When CaLa2NSn [P4/mmm] is calculated with DFT-PBEsol, the D(E) averaged from about 0.4 eV below to about 0.4 eV above EF is 0.485 states/eV per atom.
We ran optPBE-vdW on Ba3Ti2S7 [I4/mmm] (at 1 GPa) and found that its D(E) averaged from about 0.4 eV below to about 0.4 eV above EF is 0.255 states/eV per atom.
When VMo [Pm-3m] is calculated with rSCAN, the D(E) averaged from about 0.4 eV below to about 0.4 eV above EF is 0.827 states/eV per atom and the alloy formation energy referenced to the Im-3m phases of molybdenum and vanadium is -133.2 meV/atom.
We ran DFT-PBEsol on tetragonal H2Hf and found that its D(E) averaged from about 0.4 eV below to about 0.4 eV above EF is 0.183 states/eV per atom and its Γ-point frequency of the computational cell's topmost phonon branch is 1387 cm⁻¹.
When Cu2S2Se2SnZn [Cmm2] is calculated with DFT-PBEsol, the D(E) averaged from about 0.4 eV below to about 0.4 eV above EF is 0.183 states/eV per atom, the isotropic shear modulus μ (Hill approximation) is 27.24 GPa, the Hill-averaged Young's modulus is 72.65 GPa, the Γ-point frequency of the computational cell's topmost phonon branch is 304.1 cm⁻¹, the energy of mixing ΔE_mix (reference states: Cu2ZnSnS4 and Cu2ZnSnSe4, both in space group P-42m) is 6.418 meV/atom and the Voigt-Reuss-Hill Poisson ratio ν_VRH is 0.334.
When Ge3SnY4 [Cm] is calculated with DFT-HSE06, the D(E) averaged from about 0.4 eV below to about 0.4 eV above EF is 0.408 states/eV per atom, the Γ-point frequency of the computational cell's topmost phonon branch is 213.7 cm⁻¹ and the energy of mixing ΔE_mix (reference states: YSn and YGe, both in space group Cmcm) is 28.30 meV/atom.
We ran DFT-PBEsol on Ge2Sn5C [Amm2] and found that its D(E) averaged from about 0.4 eV below to about 0.4 eV above EF is 0.373 states/eV per atom and its Γ-point frequency of the computational cell's topmost phonon branch is 679.8 cm⁻¹.
When La2SbSe [C2/m] is calculated with DFT-r2SCAN, the D(E) averaged from about 0.4 eV below to about 0.4 eV above EF is 0.451 states/eV per atom.
We ran DFT-r2SCAN on BaCdRh2 [R-3m] and found that its D(E) averaged from about 0.4 eV below to about 0.4 eV above EF is 0.695 states/eV per atom and its Γ-point frequency of the computational cell's topmost phonon branch is 210.9 cm⁻¹.
When 4Hb-TaS2 [P63/mmc] (+1% biaxial strain in the (0001) plane) is calculated with optB88-vdW, the D(E) averaged from about 0.4 eV below to about 0.4 eV above EF is 0.568 states/eV per atom, the total energy per atom referenced to zero strain is 2.776 meV/atom and the average in-plane stress (σxx + σyy)/2 (tensile > 0) is 2.219 GPa.
When MoTa2 [P4/mmm] is calculated with DFT-PBEsol, the D(E) averaged from about 0.4 eV below to about 0.4 eV above EF is 0.928 states/eV per atom.
We ran DFT-r2SCAN on Ca6Mg3Ag2Au [Cmmm] and found that its D(E) averaged from about 0.4 eV below to about 0.4 eV above EF is 0.714 states/eV per atom, its isotropic shear modulus μ (Hill approximation) is 15.55 GPa, its Hill-averaged Young's modulus is 40.26 GPa, its Γ-point frequency of the computational cell's topmost phonon branch is 198.7 cm⁻¹, its energy of mixing ΔE_mix (reference states: Ca2MgAu and Ca2MgAg, both in space group P4/mmm) is -0.569 meV/atom and its Voigt-Reuss-Hill Poisson ratio ν_VRH is 0.294.
When Al4Nb3TaV4 [Pmm2] (+1% (001) biaxial strain) is calculated with WC, the D(E) averaged from about 0.4 eV below to about 0.4 eV above EF is 0.909 states/eV per atom.
When La3P2S [C2/m] is calculated with AM05, the D(E) averaged from about 0.4 eV below to about 0.4 eV above EF is 0.313 states/eV per atom.
When AlLa2Ni8Si [Immm] is calculated with DFT-r2SCAN, the D(E) averaged from about 0.4 eV below to about 0.4 eV above EF is 0.569 states/eV per atom.
When Zr8AlIn [P4/m] is calculated with r2SCAN+SOC, the D(E) averaged from about 0.4 eV below to about 0.4 eV above EF is 1.010 states/eV per atom and the energy of mixing ΔE_mix (reference states: Zr4Al and Zr4In, both in space group I4/m) is -8.629 meV/atom.
We ran DFT-r2SCAN on Fe2P-type GePt2 and found that its D(E) averaged from about 0.4 eV below to about 0.4 eV above EF is 0.221 states/eV per atom.
We ran DFT-PBEsol on As2PSc6Se3 [C2/m] (under uniaxial strain of +2.4% in the [100] direction, other dimensions fixed) and found that its D(E) averaged from about 0.4 eV below to about 0.4 eV above EF is 0.406 states/eV per atom, its total energy per atom referenced to zero strain is 6.153 meV/atom and its applied uniaxial stress (σ > 0 for tension) is 4.108 GPa.
When MgInGa4S8 [F-43m] is calculated with LAK, the D(E) averaged from about 0.4 eV below to about 0.4 eV above EF is 0.182 states/eV per atom.
When Pd4Ru2Sc3Zr3 [I4/mmm] (-0.8% (110) biaxial strain) is calculated with DFT-HSE06, the D(E) averaged from about 0.4 eV below to about 0.4 eV above EF is 0.490 states/eV per atom, the total energy per atom referenced to zero strain is 1.917 meV/atom and the average in-plane stress (σxx + σyy)/2 (tensile > 0) is -2.244 GPa.
We ran optB88-vdW on La6BiO12 [R-3] and found that its D(E) averaged from about 0.4 eV below to about 0.4 eV above EF is 0.887 states/eV per atom.
We ran optB88-vdW on S5Te3V4 [P3m1] and found that its D(E) averaged from about 0.4 eV below to about 0.4 eV above EF is 0.827 states/eV per atom, its spin polarisation in the vicinity of the Fermi level is 44.44 % and its maximum local spin moment is 1.172 μ_B.
We ran DFT-PBEsol on Co3FeMn2Si6 [C2/m] and found that its D(E) averaged from about 0.4 eV below to about 0.4 eV above EF is 0.502 states/eV per atom, its isotropic shear modulus μ (Hill approximation) is 99.69 GPa, its Hill-averaged Young's modulus is 263.5 GPa, its Γ-point frequency of the computational cell's topmost phonon branch is 410.7 cm⁻¹, its energy of mixing ΔE_mix (reference states: MnCoSi2 and FeCoSi2, both in space group P4/mmm) is -4.288 meV/atom and its Voigt-Reuss-Hill Poisson ratio ν_VRH is 0.321.
When Sc9Hf2Zr [Immm] is calculated with DFT-r2SCAN, the D(E) averaged from about 0.4 eV below to about 0.4 eV above EF is 1.500 states/eV per atom.
We ran DFT-r2SCAN on alpha′-Ag3In and found that its D(E) averaged from about 0.4 eV below to about 0.4 eV above EF is 0.298 states/eV per atom.
When TiAu4 [I4/m] is calculated with HISS+SOC, the D(E) averaged from about 0.4 eV below to about 0.4 eV above EF is 0.351 states/eV per atom.
We ran DFT-r2SCAN on FeIn2 [Fmmm] (on the lattice of FeSn2) and found that its D(E) averaged from about 0.4 eV below to about 0.4 eV above EF is 0.486 states/eV per atom, its Γ-point frequency of the computational cell's topmost phonon branch is 221.0 cm⁻¹ and its maximum local spin moment is 2.635 μ_B.
When TiMo3Se2Te6 [P3m1] (-1% uniaxial strain along [1-100]) is calculated with rVV10, the D(E) averaged from about 0.4 eV below to about 0.4 eV above EF is 0.345 states/eV per atom, the total energy per atom referenced to zero strain is 0.800 meV/atom and the applied uniaxial stress (σ > 0 for tension) is -0.968 GPa.
We ran DFT-PBEsol on Ta3Ni [Pm-3n] (remark: doubtful: the average over energy may be far from the value at the Fermi level itself, and can even change the other way) and found that its D(E) averaged from about 0.4 eV below to about 0.4 eV above EF is 1.008 states/eV per atom.
We ran DFT-PBEsol on Au2CuGeLa4 [Pmm2] and found that its D(E) averaged from about 0.4 eV below to about 0.4 eV above EF is 0.974 states/eV per atom, its isotropic shear modulus μ (Hill approximation) is 15.13 GPa, its Hill-averaged Young's modulus is 42.13 GPa, its Γ-point frequency of the computational cell's topmost phonon branch is 152.0 cm⁻¹, its energy of mixing ΔE_mix (reference states: La4Au3Ge and La4Cu3Ge, both in space group Pmm2) is 4.488 meV/atom and its Voigt-Reuss-Hill Poisson ratio ν_VRH is 0.392.
When Nb2Pt3Zn [P4/mmm] is calculated with DFT-PBEsol, the D(E) averaged from about 0.4 eV below to about 0.4 eV above EF is 0.467 states/eV per atom and the Γ-point frequency of the computational cell's topmost phonon branch is 246.5 cm⁻¹.
We ran HSEsol on CoRu3Sn8 [P422] and found that its D(E) averaged from about 0.4 eV below to about 0.4 eV above EF is 0.421 states/eV per atom.